rhombohedral H₄MnAs₃NS₆ (R3, No. 146), +2.25% biaxial strain parallel to (0001), zero out-of-plane strain by HSE06 hybrid DFT -> mean nearest-neighbour distance 1.847 Å, minimum distance from As to its nearest neighbors 2.181 Å, d_max from As to its first coordination shell 2.324 Å
Ca2CeAgS4 (P2/m) by HSE06 hybrid DFT -> net magnetic moment μ 0.12 μ_B/atom
rhombohedral MgSn₂Pb₂S₅ (R3m, No. 160), at 8 GPa by DFT (PBEsol) -> mean atomic volume 21.0 Å3/atom
orthorhombic Pd₃V (Fmmm, No. 69) by DFT (PBEsol) -> cell parameter a 5.392 Å, b 5.398 Å, lattice constant c 7.717 Å, density ρ 10.95 g/cm³, mean nearest-neighbour distance 2.696 Å, minimum distance from V to its nearest neighbors 2.696 Å
triclinic Ge₆H₁₆O₄P₂ (P1̄, No. 2) by r2SCAN+D3(BJ) -> m_h* (harmonic average over directions) 1.428 m_e
trigonal AlFeNaH₆ (P312, No. 149), ε_biax = +1.5% in the (0001) plane by PET-MAD-S 1.6 (machine-learned potential) -> mean atomic volume 9.1 Å3/atom
orthorhombic HgCu₂GeSe₂Te₂ (Amm2, No. 38) by SG4 (remark: doubtful: it includes the strain energy of another functional's geometry) -> relative energy vs. Fmm2 ordering 1.591 meV/atom
cubic SnNi₄U (F4̄3m, No. 216) by r2SCAN meta-GGA (remark: doubtful) -> E_form -0.22 eV/atom
monoclinic Cr₃Te₂Se₂ (C2/m, No. 12), moments aligned ferromagnetically by HSEsol -> net magnetic moment μ 1.43 μ_B/atom
rhombohedral Ga₄In₃P₃Sb₄ (R3m, No. 160) by r2SCAN meta-GGA -> E_form -0.21 eV/atom
monoclinic PtPd₂C₂ (C2, No. 5), ε_biax = -4.5% in the (010) plane by HSE06 hybrid DFT -> average DOS within approximately ±0.2 eV of the Fermi level 0.262 states/eV per atom, E(ε) − E(0) 34.25 meV/atom, mean in-plane normal stress in the tension-positive convention -10.77 GPa
ScGa3N4 (P-43m), on the lattice of ScAl3N4 by HSE06 hybrid DFT -> mean nearest-neighbour distance 1.935 Å, mean bond length between the Ga site and its 4 nearest neighbours 1.923 Å
Ag8In3Sb (R3m) by r2SCAN meta-GGA -> E_form 0.05 eV/atom
tetragonal cesium lead tribromide (I4/mcm, No. 140) by HSE06@PBE -> calculated E_gap 2.26 eV
monoclinic H₄MnO₂Cl₂ (C2/m, No. 12), under uniaxial strain of +3% in the [001] direction by mBJ (remark: not the ground state; doubtful) -> m_h* (harmonic average over directions) 2.774 m_e
tetragonal Al₃Hf₅ (I4/mcm, No. 140) by r2SCAN meta-GGA -> E_form -0.33 eV/atom
SrSO (Imm2) by MACE-MPA-0 (machine-learned potential) (remark: doubtful: it relaxed to a cell whose proportions differ from the given one's by over 8%) -> E_form -1.83 eV/atom
monoclinic CdSn₂Te₃ (C2/c, No. 15) by r2SCAN meta-GGA -> density ρ 6.571 g/cm³, mean nearest-neighbour distance 3.090 Å, cell parameter a 7.636 Å, b 13.36 Å, lattice constant c 7.690 Å, interaxial angle β in the conventional cell 109.3 degrees
rhombohedral B₂Al₅P₇ (R3m, No. 160), at 4 GPa by DFT (PBEsol) -> mean atomic volume 17.2 Å3/atom
orthorhombic Sn₂Zn₂CaBa (Imm2, No. 44), at 4 GPa by DFT (PBEsol) (remark: doubtful: it relaxed to a cell whose proportions differ from the given one's by over 8%) -> average DOS within approximately ±0.4 eV of the Fermi level 0.290 states/eV per atom
tetragonal Bi₂SnCu (I4̄2d, No. 122) by DFT (PBEsol) -> average DOS within approximately ±0.2 eV of the Fermi level 0.509 states/eV per atom
cubic AlLiAuSc (F4̄3m, No. 216) by BLYP -> calculated E_gap 0.34 eV
rhombohedral Al₅N₄As (R3̄m, No. 166) by HSE06 hybrid DFT -> lowest q = 0 optical phonon frequency ν_opt (minus sign if imaginary) -138.9 cm-1
hexagonal niobium diboride by MACE-MPA-0 (machine-learned potential) (remark: without LO-TO splitting) -> highest optical phonon frequency at Γ 758 cm-1